Simulation summary

PBE0-D3(BJ) predicts that gaseous [Zn(OMe)2]2 has a molecular dipole moment of 0.08 D, a HOMO level of -7.00 eV, a theoretical ΔE_HOMO-LUMO of 5.94 eV, an E_ZPVE of 437.7 kJ mol⁻¹, a S° at T = 298 K of 576 J/(mol K) and a harmonic wavenumber of the strongest infrared band of 1119 cm-1.
scalar-relativistic r2SCAN predicts that the silver–antimony neutral-atom pair in isolation (lowest electronic state found, positive when Sb carries the partial positive charge) has a dipole moment at R = 0.8 Å of 1.69 D, a dipole moment at R = 0.9 Å of 1.75 D, a dipole moment at R = 1 Å of 0.90 D, a dipole moment at R = 1.1 Å of -0.88 D, a dipole moment at R = 1.2 Å of 0.43 D and a dipole moment at R = 1.3 Å of -0.06 D.
ωB97M-V without VV10//ωB97X-D3(BJ) gives gaseous GeH(OH)3 (name: trihydroxygermane) an electric dipole moment of 1.30 D.
ωB97M-V without VV10//ωB97X-D3(BJ) predicts that gaseous SiH2=NH (name: silanimine) has an electric dipole moment of 2.55 D and an electronic contribution to the mean static polarizability of 5.67 Å3.
ωB97X-D3(BJ) predicts that gaseous Mo(SiH3)F5 has an electric dipole moment of 2.70 D.
ωB97X-D3(BJ) gives gaseous PtH(SiH3)(acac)2 (acac: acetylacetonate) an electric dipole moment of 3.11 D.
ωB97X-D3(BJ) gives gaseous Pt(HCOO)(MeCp)(CH3)2 an electric dipole moment of 4.30 D.
ωB97M-V without VV10//ωB97X-D3(BJ) predicts that gaseous CoHF (name: fluorohydridocobalt) has an electric dipole moment of 1.38 D.